{"compound": "the gas-phase ligand exchange InH2Cl + BH3 → InH3 + BH2Cl", "method": "collision-limit rate theory on ωB97M-V//ωB97X-D3(BJ)", "remark": "not checked against measurements; no saddle was found, and the real rate may be far lower", "log10 of the upper-bound bimolecular rate constant in cm³/(molecule·s) at 100 °C (high-pressure limit)": -12.9, "log10 of the upper-bound bimolecular rate constant in cm³/(molecule·s) at 200 °C (high-pressure limit)": -12.1, "log10 of the upper-bound bimolecular rate constant in cm³/(molecule·s) at 300 °C (high-pressure limit)": -11.6, "log10 of the upper-bound bimolecular rate constant in cm³/(molecule·s) at 400 °C (high-pressure limit)": -11.2}
{"compound": "gas-phase reaction of CuI with HN(CH3)2 giving Cu(N(CH3)2) and HI", "method": "collision-limit rate theory on CCSD(T)//ωB97X-D3(BJ)", "remark": "the same calculation in ωB97M-V missed its lab check on rates; no saddle was found, and the real rate may be far lower; the pair may be trapped as a complex", "log10 of the upper-bound bimolecular rate constant in cm³/(molecule·s) at 100 °C (high-pressure limit)": -35.1, "log10 of the upper-bound bimolecular rate constant in cm³/(molecule·s) at 200 °C (high-pressure limit)": -29.6, "log10 of the upper-bound bimolecular rate constant in cm³/(molecule·s) at 300 °C (high-pressure limit)": -26.1, "log10 of the upper-bound bimolecular rate constant in cm³/(molecule·s) at 400 °C (high-pressure limit)": -23.6}
{"compound": "silyl-transfer reaction ScBr3 + SiHCl3 → Sc(SiCl3)Br2 + HBr in the gas phase", "method": "collision-limit rate theory on CCSD(T)//ωB97X-D3(BJ)", "remark": "not checked against measurements; no saddle was found, and the real rate may be far lower; an atom bridges the metal and another atom in the product", "log10 of the upper-bound bimolecular rate constant in cm³/(molecule·s) at 100 °C (high-pressure limit)": -30.7, "log10 of the upper-bound bimolecular rate constant in cm³/(molecule·s) at 200 °C (high-pressure limit)": -26.3, "log10 of the upper-bound bimolecular rate constant in cm³/(molecule·s) at 300 °C (high-pressure limit)": -23.5, "log10 of the upper-bound bimolecular rate constant in cm³/(molecule·s) at 400 °C (high-pressure limit)": -21.5}
{"compound": "exchange reaction TaH3F2(g) + AlH3(g) → TaH4F(g) + AlH2F(g)", "method": "collision-limit rate theory on r2SCAN-D4//ωB97X-D3(BJ)", "remark": "not checked against measurements; no saddle was found, and the real rate may be far lower; the pair may be trapped as a complex", "log10 of the upper-bound bimolecular rate constant in cm³/(molecule·s) at 100 °C (high-pressure limit)": -15.2, "log10 of the upper-bound bimolecular rate constant in cm³/(molecule·s) at 200 °C (high-pressure limit)": -13.6, "log10 of the upper-bound bimolecular rate constant in cm³/(molecule·s) at 300 °C (high-pressure limit)": -12.6, "log10 of the upper-bound bimolecular rate constant in cm³/(molecule·s) at 400 °C (high-pressure limit)": -11.8}
{"compound": "exchange reaction ScH2Cl(g) + BH3(g) → ScH3(g) + BH2Cl(g)", "method": "collision-limit rate theory on PW6B95-D3(BJ)//ωB97X-D3(BJ)", "remark": "not checked against measurements; no saddle was found, and the real rate may be far lower; the pair may be trapped as a complex", "log10 of the upper-bound bimolecular rate constant in cm³/(molecule·s) at 100 °C (high-pressure limit)": -27.8, "log10 of the upper-bound bimolecular rate constant in cm³/(molecule·s) at 200 °C (high-pressure limit)": -23.9, "log10 of the upper-bound bimolecular rate constant in cm³/(molecule·s) at 300 °C (high-pressure limit)": -21.3, "log10 of the upper-bound bimolecular rate constant in cm³/(molecule·s) at 400 °C (high-pressure limit)": -19.5}
{"compound": "the gas-phase abstraction Pt(MeCp)(CH3)3 + F → Pt(cyclo[C(CH2)CHCHCHCH])(CH3)3 + HF", "method": "collision theory for hard spheres 5 Å across", "remark": "not checked against measurements; no saddle was found, and the real rate may be far lower", "log10 of the upper-bound bimolecular rate constant in cm³/(molecule·s) at 100 °C (high-pressure limit)": -9.3, "log10 of the upper-bound bimolecular rate constant in cm³/(molecule·s) at 200 °C (high-pressure limit)": -9.2, "log10 of the upper-bound bimolecular rate constant in cm³/(molecule·s) at 300 °C (high-pressure limit)": -9.2, "log10 of the upper-bound bimolecular rate constant in cm³/(molecule·s) at 400 °C (high-pressure limit)": -9.2}
{"compound": "gas-phase ligand exchange MgCp2 + AlCl3 → MgCpCl + AlCpCl2", "method": "collision-limit rate theory on r2SCAN-D4//ωB97X-D3(BJ)", "remark": "not checked against measurements; no saddle was found, and the real rate may be far lower; the pair may be trapped as a complex", "log10 of the upper-bound bimolecular rate constant in cm³/(molecule·s) at 100 °C (high-pressure limit)": -10.0, "log10 of the upper-bound bimolecular rate constant in cm³/(molecule·s) at 200 °C (high-pressure limit)": -9.8, "log10 of the upper-bound bimolecular rate constant in cm³/(molecule·s) at 300 °C (high-pressure limit)": -9.7, "log10 of the upper-bound bimolecular rate constant in cm³/(molecule·s) at 400 °C (high-pressure limit)": -9.6}
{"compound": "exchange reaction TaH2I3(g) + BH3(g) → TaH3I2(g) + BH2I(g)", "method": "collision-limit rate theory on ωB97M-V//ωB97X-D3(BJ)", "remark": "not checked against measurements; no saddle was found, and the real rate may be far lower; the pair may be trapped as a complex", "log10 of the upper-bound bimolecular rate constant in cm³/(molecule·s) at 100 °C (high-pressure limit)": -17.7, "log10 of the upper-bound bimolecular rate constant in cm³/(molecule·s) at 200 °C (high-pressure limit)": -15.5, "log10 of the upper-bound bimolecular rate constant in cm³/(molecule·s) at 300 °C (high-pressure limit)": -14.0, "log10 of the upper-bound bimolecular rate constant in cm³/(molecule·s) at 400 °C (high-pressure limit)": -13.0}